First-principles data

Formula & Space group & Case & Theory & Remark & Interatomic distance of the most elongated Al-N neighbor pair at 18.4% strain in tension [Å] \\
\hline
AlN & P63mc & ordered alloy with C on 1 of 8 N sites, wurtzite structure, neutral Al8N7C cell of symmetry Cm, in tension along [0001], other stresses relaxed & DFT (r2SCAN) & the structure may change to another form before the highest stress; the cell distorts with no load, and only one orientation of that was followed & 2.412 \\